First-principles data

Calculations on intermetallic VMnRuAl in F4̄3m with r2SCAN yield a magnetic polarization J of 0.23 T and a spin polarization P at the Fermi energy of -92 %.

With r2SCAN, we obtain for Ca₂CuTaO₆ (calcium copper tantalum oxide) in P2₁/m a resistivity–mean free path product along the worst axis of 887 ×10⁻¹⁶ Ω m².